DFT results

Crystal & Space group & Functional & Result \\
\hline
YNiAl₂ & Cmcm & DFT (r2SCAN) & mean on site force constant (Y) 114 N/m; mean on site force constant (Ni) 131 N/m; mean on site force constant (Al) 123 N/m \\
HgCd₂Se₂S & Cmc2₁ & r2SCAN+rVV10 & mean on site force constant (Hg) 68 N/m; mean on site force constant (Cd) 90 N/m; mean on site force constant (Se) 116 N/m; mean on site force constant (S) 120 N/m \\